Computed values

Formula & Symmetry & Method & Magnetic moment per atom [μ_B/atom] \\
\hline
rhombohedral Nb$_3$Ga$_7$Cd$_6$O$_{24}$ & R-3c & r²SCAN & 0.0 \\
cubic La$_4$N$_3$ & Pm-3m & r²SCAN & 0.0 \\
LiScRuSn & F-43m & GGA-PBE & 0.0 \\
CsCl-type TlY & Pm-3m & r²SCAN & 0.0 \\
trigonal Ta$_2$PbO$_6$ & P-31m & HSE & 0.0 \\
rhombohedral Tl$_3$TeO$_3$F & R3 & r2SCAN+rVV10 & 0.0 \\
hexagonal Zn$_2$Ba & P6/mmm & r2SCAN+rVV10 & 0.0 \\
monoclinic GaCaLiN$_2$ & P2$_1$/c & r²SCAN & 0.0 \\
tetragonal BiSnZn$_2$Ba & P4/nmm & r2SCAN+rVV10 & 0.0 \\
tetragonal HgK$_2$F$_4$ & I4/mmm & r2SCAN+rVV10 & 0.0 \\
triclinic BiLiCl$_4$ & P-1 & r2SCAN+rVV10 & 0.0 \\
CdI2-type MgI$_2$ & - & optB86b-vdW & 0.0 \\
Li2Cd3 & P4/mbm & r²SCAN & 0.0 \\
LiMgPtSn & F-43m & r²SCAN & 0.0 \\
orthorhombic OsLi$_3$O$_4$ & Cmmm & r²SCAN & 0.0 \\
tetragonal AgTlK$_2$F$_4$ & P4/mmm & r²SCAN & 0.0 \\